Simulation summary

Q: What does PBEsol at r²SCAN's lattice give for B_Ge–Sb_Si in zincblende GeSi (atomically ordered alloy, C_3v-symmetric defect with q = 0)?
A: The mean distance from B to 3 Si neighbours (for the defect's B, 64-site cell, one k-point) is 2.073 Å.